Calculated properties

formula  case  method  remark  ΔG of the product complex vs. separated reactants (25 °C) [kJ mol⁻¹]
H2O, assisted by H3PO4, cleaving the Si-Si bond of Si(OH)2-Si in water on an edge of a ten-atom silicon cluster capped with H modelling a (100) surface  extra explicit waters: 3, etchant: 1 M, mechanism: associative  ωB97M-V/C-PCM//B3LYP-D4  this method missed its lab check  -65.5
attack of aqueous OH⁻, accompanied by N(CH3)4⁺, that breaks the Ge–Ge bond of the Ge cluster model GeH2(OH)-GeH3  with 3 extra water molecules treated explicitly, 1 mol L⁻¹ preassembled etchant, via an associative pathway  LC-ωPBE-D3(BJ)/SMD//B3LYP-D4  this method missed its lab check  9.3
aqueous cleavage of the In-O bond of [In(OH)3-OSi(OH)3]⁻ (a cluster model of a silicate of In) by H2O2 (keeping its O-O bond)  3 added explicit waters, c(etchant) = 1 mol/L, via initial addition of the new group to the metal  PBE0-D3(BJ)/SMD//B3LYP-D4  this method missed its lab check; includes the metal's uptake of water; the metal may hold too few waters; forms with a further bridge, which can be much lower, were left out  8.1
Hf–N bond-breaking step in wet etching of surface-oxidized hafnium nitride by aqueous H2O2 (HfF3-NHHf(OH)3 cluster, no O–O scission)  3 added explicit waters, c(etchant) = 1 mol/L, via initial addition of the new group to the metal  ωB97M-V/SMD//B3LYP-D4  this method missed its lab check; includes the metal's uptake of water; the metal may hold too few waters; forms with a further bridge, which can be much lower, were left out  -255.9
H3PO4-mediated Si–O bond scission in the SiO2 model cluster SiF3-OSiH3 in water  extra explicit waters: 3, etchant: 1 M, mechanism: associative  r2SCAN-D4/SMD//B3LYP-D4  this method missed its lab check  18.1
B(NH2)2–NHB(NH2)2 cluster model of boron nitride with its B–N bond cleaved by F⁻ in aqueous solution  extra explicit waters: 3, etchant: 1 M, mechanism: associative  LC-ωPBE-D3(BJ)/SMD//B3LYP-D4  this method missed its lab check  52.7
the aqueous cleavage of the Ga-As bond of Ga(OH)2(H2O)-AsH2 (a cluster model of GaAs) by acid hydrolysis with H3O⁺  4 further explicit waters, etchant at 1 mol/L, hydrolysis  r2SCAN-D4/SMD//B3LYP-D4  this method missed its lab check; includes the metal's uptake of water; the metal may hold too few waters  -8.9
Si-N cleavage reaction in silicon nitride wet etching by aqueous HF2⁻ (model cluster Si(OH)3-NHSiH3)  extra explicit waters: 4, etchant: 1 M, mechanism: associative  PBE0-D3(BJ)/SMD//B3LYP-D4  this method missed its lab check  -39.5
H3PO4-mediated aqueous cleavage of the Si-O bond of SiF-O at one corner of the Si6O9 triangular-prism cluster, on its lateral edge, with H at the remaining corners (SiO2 model)  extra explicit waters: 3, etchant: 1 M, mechanism: associative  r2SCAN-D4/SMD//B3LYP-D4  this method missed its lab check  16.1
oxidation of the Si-Ge bond in the SiGe cluster model Si(GeH3)(SiH3)(OH)-GeH3 by aqueous peracetic acid  3 more waters included explicitly, 1 mol dm⁻³ etchant, oxidation proceeds stepwise  r2SCAN-D4/SMD//B3LYP-D4  this method missed its lab check; a structure keeps a stray imaginary mode  -419.3
aqueous reaction Si(OH)3-NHSiH3 + F⁻ (Si–N cleavage, SiN_x cluster model)  extra explicit waters: 4, etchant: 1 M, mechanism: associative  LC-ωPBE-D3(BJ)/SMD//B3LYP-D4  this method missed its lab check  -4.2
the aqueous cleavage of the Si-O bond of SiF3-OGe(OH)3 (a cluster model of SiGe's oxide) by water (helped by H3PO4)  3 further explicit waters, etchant at 1 mol/L, associative path  PBE0-D3(BJ)/SMD//B3LYP-D4  this method missed its lab check  21.8
aqueous-phase reaction of F⁻ with SiH(SiH3)2-SiH3 (Si cluster model) that breaks the Si-Si bond  extra explicit waters: 4, etchant: 1 M, mechanism: associative  DLPNO-CCSD(T)/CBS//B3LYP-D4 plus ωB97M-V/SMD solvation  this method missed its lab check  -6.8